Computed values

Compound & Symmetry & System & Theory & Remark & Result \\
\hline
4H-SiC(0001):H (one Si–H bond per topmost Si) & - & butanethiol adsorbed, in-plane cell area 0.98 nm², pressure of the gas 10 Pa & transition-state theory on ωB97M-V//r2SCAN+rVV10 & not checked against measurements; on the hexagonally stacked one of this polytype's two terraces & log₁₀ of the equilibrium fractional surface coverage of the undissociated molecule at 250 °C, reactions excluded -8.6 \\
amorphous Si3N4 with 4.3 NH2 and 4.3 NH per nm² versus amorphous SiO2 with 4.1 OH per nm² & - & initial uptake of tricarbonyl(trimethylenemethane)ruthenium after the inhibitor acetic acid (100 Pa; a layer with a one-molecule gap in each cell wherever it stays), precursor at 10 Pa & transition-state theory on ωB97M-V//r2SCAN+rVV10 (no better than guessing on published processes) & r2SCAN+rVV10 missed its lab check on sticking probabilities; first steps on ideal surfaces, not a film's selectivity; one patch of a glass that a learned potential made; the reference surface relaxed to a lower form; the slab has a lower form; this approach missed its lab check on selectivity; uptake on Si3N4 may be too low & log10 of the relative uptake rate, Si$_{3}$N$_{4}$ vs. SiO$_{2}$, at 150 °C -0.8 \\
amorphous In-Ga-Zn oxide (In:Ga:Zn = 3:1:1) & - & O atom (neighbours In at 2.08 Å (which has 5 O), In at 2.20 Å (5 O), In at 2.26 Å (6 O), Zn at 2.43 Å (5 O); 2.67 Å from the defect) at interstitial H (charge -1; as H on metal; nearest metals In at 1.8 Å, Zn at 1.9 Å, Ga at 2.7 Å, In at 2.9 Å and In at 3.3 Å) & r2SCAN & not checked against measurements; a learned potential made the glass; usually not the lowest form at this charge; without the cell's charged background, about 0.2 eV higher per unit of positive charge; with the core hole its sign may differ & initial-state chemical shift of the O 1s binding energy from its mean in the defect-free film -0.42 eV; initial-state contribution to the O 1s binding energy shift, referenced to the same atom with no defect present -0.39 eV \\
rhombohedral LAO & - & Mg$_\text{Al}$–N$_\text{O}$ complex, charge +3, C1 symmetry, local vibrational mode: the 2nd highest of 2 found about its light atoms, mainly a stretch of O-N & PBEsol at r2SCAN's lattice & its lab check passed, but had no case like this; the defect has a further local mode, which wasn't calculated & ν$_{harm}$ 971 cm⁻¹ \\
gaseous Mg(SH) & - & name: (sulfanyl)magnesium & ωB97X-D3(BJ) & - & zero point energy (ZPE) 0.227 eV \\
aqueous half-reaction [RuO2F(OH)(H2O)] + H2O + 2 H⁺ + 2 e⁻ ⇌ [RuF(OH)3(H2O)2] & - & - & r2SCAN-D4/SMD//B3LYP-D4 with 12 explicit outer waters & the method's mean absolute error on like measurements is 0.30 V & standard-state reduction potential referenced to SHE 0.92 V \\
pristine (100) surface of TiN & - & reaction HfCl4 → HfCl3* + Cl* at a full inhibitor layer of ethanol (bound by EtOH → C2H5O* + ½ H2; 6.7 per nm²), lateral cell area: 1.78 nm² & r2SCAN+rVV10 & not checked against measurements & reaction energy to the adsorbed products, relative to the separated reactants -1.06 eV \\
P42/nmc tetragonal HfO$_{2}$:(Nb,N), Nb on 3.12% of cation sites, N on 1.56% of anion sites & - & 0 GPa, Hf$_{31}$NbO$_{63}$N quasirandom supercell, single configuration & r2SCAN & the same calculation in r2SCAN+rVV10 missed its lab check; the tetragonal cell is distorted, and is tetragonal only on average; functionals disagree widely & mean static dielectric constant at fixed strain 29.8; ε$_{min}$^S (static, smallest principal value) 18.3; ε$_{2}$^S (static, ε$_{1}$^S ≤ ε$_{2}$^S ≤ ε$_{3}$^S, principal values) 34.8; largest principal static dielectric constant at fixed strain 36.3 \\
layer of I atoms adsorbed on Sc/Si-terminated ScSi(010) (lattice constants c < a < b) & - & simulation cell of 1.16 nm² in the surface plane & optB88-vdW//rev-vdW-DF2 & not checked against measurements; the program warned about an electronic state & adsorbate formation energy averaged over the layer, 0.9 nm⁻², with the chemical potential set by I2(g) -2.80 eV; adsorbate formation energy averaged over the layer, 1.7 nm⁻², with the chemical potential set by I2(g) -2.76 eV; adsorbate formation energy averaged over the layer, 2.6 nm⁻², with the chemical potential set by I2(g) -2.72 eV; adsorbate formation energy averaged over the layer, 3.4 nm⁻², with the chemical potential set by I2(g) -2.69 eV; adsorbate formation energy averaged over the layer, 4.3 nm⁻², with the chemical potential set by I2(g) -2.60 eV; adsorbate formation energy averaged over the layer, 5.2 nm⁻², with the chemical potential set by I2(g) -2.52 eV \\
gas-phase dissociative electron attachment e⁻ + styrene → C8H7 (SMILES [CH]=Cc1ccccc1) + H⁻ & - & - & r2SCAN-D4//ωB97X-D3(BJ) & not checked against measurements & thermodynamic threshold energy at 0 K 3.82 eV \\
clean Ge(001)-2×1 & - & neutral Sn atom on Ge's site, 1.28 nm² cell & RPBE//r2SCAN+rVV10 & r2SCAN+rVV10 missed its lab check; includes a rearrangement of the surface & ΔE(9→3) under a dimer row, negative when favorable -0.15 eV \\
β-silicon nitride & P6$_{3}$/m, #176 & Ge$_\text{Si}$–O$_\text{N}$ complex, net charge +1, on the nitrogen lattice site with 3 N–Si bonds of 1.73 Å & r2SCAN & such values missed their lab check & N 1s core-electron binding energy shift ΔCEBE referenced to defect-free bulk (initial-state model, mean of 2 atoms at a distance of 3.1 Å from the defect centre) 0.69 eV; N 1s core-electron binding energy shift ΔCEBE referenced to defect-free bulk (initial-state model, mean of 2 atoms at a distance of 3.5 Å from the defect centre) 0.66 eV; N 1s initial-state CLS (binding-energy scale, perfect-crystal reference) of one atom at a distance of 3.6 Å from the defect centre 0.67 eV \\